r2SCAN+rVV10 run on OH- and H-passivated Si(100)-2×1 (one of each per dimer, OH lining one side of the row and H the other), Cl atom (in Cl2Si; bonded to Si; one of 2 alike) of reacted SiCl2 (turned into Cl2HOSi (with OH from the slab, on Si)), adsorbate coverage of 0.85 per nm² (remark: the surface is metastable, as it has a lower form; other products may be lower) finished: r(Cl-Si) = 2.06 Å, height above the topmost non-hydrogen atom of the adsorbate-free surface = 2.1 Å
r2SCAN+rVV10 run on bare (110)-oriented tantalum surface, Cl atom (bonded to Si, and to 3 Ta of the surface) of intact adsorbed SiMe3Cl, adsorbate coverage of 0.81 per nm² (remark: at best metastable, as a reacted form is lower) finished: r(Cl-Si) = 2.25 Å, shortest Cl–Ta bond length to the surface = 2.66 Å, d_max(Cl–Ta_surf) = 2.68 Å, height above the topmost non-hydrogen atom of the adsorbate-free surface = 2.0 Å
r2SCAN+rVV10 run on hydroxylated monoclinic ZrO2 (-111) facet with 4.5 μ-OH groups per nm², Cl atom (bonded to Si) of intact adsorbed SiH2Cl2, adsorbate coverage of 0.75 per nm² (remark: at best metastable, as a reacted form is lower; a bond of the surface opens) finished: r(Cl-Si) = 2.14 Å, height above the topmost non-hydrogen atom of the adsorbate-free surface = 2.8 Å